DFT results

With r2SCAN+rVV10, we obtain for one selenium atom on free-standing monolayer hexagonal BN with a B monovacancy whose 3 surrounding atoms are replaced by O (where it lands) a d⊥ from the sheet midplane of 2.14 angstrom, an AIM atomic charge q(Se) of -0.19 e, a local magnetic moment of Se (PAW sphere) of 0.00 Bohr magnetons, a smallest separation between the guest selenium and any nitrogen atom of the host sheet of 2.04 angstrom, a maximum atomic displacement Δr_max within the membrane of 0.28 angstrom and a net magnetic moment of 0.00 Bohr magnetons.
With r2SCAN+rVV10, we obtain for one B atom on free-standing monolayer h-BN with a four-atom hole (one B and its three neighbours) (at the transition state for passing through) (remark: bonds of the sheet break open; changing places with one of the sheet's atoms may be far easier) a d⊥ from the sheet midplane of 0.00 angstrom, an AIM atomic charge q(B) of -1.07 e, a local magnetic moment of B (PAW sphere) of 0.29 Bohr magnetons, a shortest distance from the guest B to the sheet's B of 1.55 Å, a maximum atomic displacement Δr_max within the membrane of 0.41 angstrom and a membrane deformation energy of 2.24 eV.